Simulation summary

* Sc<sub>4</sub>Ru<sub>3</sub>Ag intermetallic in R-3m, rhombohedral: r2SCAN E<sub>f</sub> -0.54 eV atom⁻¹